* AgAuSn (F-43m): SCAN electronic density of states near the Fermi level (within about 0.2 eV) 0.357 states/eV per atom, Fermi velocity averaged over the Fermi surface 11.54 10⁵ m/s
* TaRh2Al (P4/mmm), -1% uniaxial strain along [110]: hybrid DFT (HSE06) electronic density of states near the Fermi level (within about 0.2 eV) 0.366 states/eV per atom, Fermi velocity averaged over the Fermi surface 7.963 10⁵ m/s, E_strain 1.240 meV/atom, uniaxial stress (tension positive) -2.773 GPa
* Ta5Nb4 (Fmmm), -2.25% uniaxial strain along [010]: OFR2 electronic density of states near the Fermi level (within about 0.2 eV) 1.401 states/eV per atom
* Zr3Se2 (I4/mmm), at 3 GPa: MS-PBEl electronic density of states near the Fermi level (within about 0.2 eV) 0.390 states/eV per atom
* W8Pt (I4/mmm), at 4 GPa: DFT (r2SCAN) electronic density of states near the Fermi level (within about 0.2 eV) 0.732 states/eV per atom
* Zr5Ru4Co (P4/mmm), at 6 GPa: DFT-LDA (remark: doubtful) electronic density of states near the Fermi level (within about 0.2 eV) 0.477 states/eV per atom
* MgLa3Fe (Pm-3m): DFT-LDA electronic density of states near the Fermi level (within about 0.2 eV) 1.088 states/eV per atom
* PuPt (R-3m): hybrid DFT (HSE06) (remark: not the ground state) electronic density of states near the Fermi level (within about 0.2 eV) 0.575 states/eV per atom, spin polarization ratio near the Fermi energy 6.49 %, max. atomic spin moment ms 4.686 μ_B